DFT results

ZnMe2 adsorbed on bare Ru(0001), adsorbed without dissociation, 0.99/nm² by r2SCAN+rVV10 (remark: at best metastable, as a reacted form is lower in r2SCAN+rVV10) → shortest bond length between an Zn atom of the adsorbate and an Ru atom of the surface 2.51 Å, largest-magnitude change in Zn-C bond length on adsorption (signed) 0.063 Å